Calculated properties

## Ca5Ir2 (space group C2/c)
DFT (r2SCAN) results
iridium 5d occupation number per atom: 8.9
occupied Ir 5d band center relative to the Fermi level: -1.72 eV

## NbCo3Ga2 (space group P4/mmm)
DFT (r2SCAN) results
niobium 4d occupation number per atom: 4.3
occupied Nb 4d band center relative to the Fermi level: -2.53 eV
cobalt 3d occupation number per atom: 7.9
occupied Co 3d band center relative to the Fermi level: -2.20 eV
gallium 4s occupation number per atom: 1.1
occupied Ga 4s band center relative to the Fermi level: -7.68 eV

## La3Y4In4 (space group Immm)
DFT (r2SCAN) results
lanthanum 5d occupation number per atom: 2.0
occupied La 5d band center relative to the Fermi level: -1.34 eV
lanthanum 4f occupation number per atom: 0.1
occupied La 4f band center relative to the Fermi level: -0.84 eV
yttrium 4d occupation number per atom: 1.9
occupied Y 4d band center relative to the Fermi level: -1.37 eV

## CaBiO2(NO3) (space group Imm2)
r2SCAN+rVV10 results
oxygen 2p occupation number per atom: 4.8
occupied O 2p band centre relative to the VBM: -2.67 eV

## TlP4N7 (space group Pmn21)
DFT (r2SCAN) results
thallium 6s occupation number per atom: 2.0
occupied Tl 6s band centre relative to the VBM: -2.87 eV
thallium 6p occupation number per atom: 0.6
occupied Tl 6p band centre relative to the VBM: -3.13 eV
phosphorus 3p occupation number per atom: 1.5
occupied P 3p band centre relative to the VBM: -7.50 eV

## CaPd5Au2 (space group I4/mmm)
DFT (r2SCAN) results
palladium 4d occupation number per atom: 9.5
occupied Pd 4d band center relative to the Fermi level: -2.18 eV
gold 5d occupation number per atom: 9.7
occupied Au 5d band center relative to the Fermi level: -4.20 eV

## SrMg3Au2 (space group P6/mmm)
DFT (r2SCAN) results
gold 5d occupation number per atom: 9.8
occupied Au 5d band center relative to the Fermi level: -4.94 eV

## YbNi3Ga2 (space group P6/mmm)
DFT (r2SCAN) results
gallium 4s occupation number per atom: 1.1
occupied Ga 4s band center relative to the Fermi level: -7.22 eV
gallium 4p occupation number per atom: 2.4
occupied Ga 4p band center relative to the Fermi level: -3.63 eV

## LaRh2Al10 (space group Cmcm)
DFT (r2SCAN) results
aluminum 3p occupation number per atom: 2.1
occupied Al 3p band center relative to the Fermi level: -4.33 eV

## PtCu6Zn2 (space group C2/m)
DFT (r2SCAN) results
platinum 5d occupation number per atom: 9.3
occupied Pt 5d band center relative to the Fermi level: -3.50 eV
copper 3d occupation number per atom: 9.8
occupied Cu 3d band center relative to the Fermi level: -3.07 eV
zinc 3d occupation number per atom: 10
occupied Zn 3d band center relative to the Fermi level: -7.65 eV

## Mg3HfRh4 (space group P4/mmm)
DFT (r2SCAN) results
hafnium 5d occupation number per atom: 2.9
occupied Hf 5d band center relative to the Fermi level: -2.84 eV
rhodium 4d occupation number per atom: 8.7
occupied Rh 4d band center relative to the Fermi level: -2.19 eV

## barium rhenium hydride (space group P63/mmc)
DFT (r2SCAN) results
barium 5p occupation number per atom: 6.0
occupied Ba 5p band centre relative to the VBM: -10.88 eV
rhenium 5d occupation number per atom: 6.0
occupied Re 5d band centre relative to the VBM: -1.73 eV
hydrogen 1s occupation number per atom: 1.2
occupied H 1s band centre relative to the VBM: -1.75 eV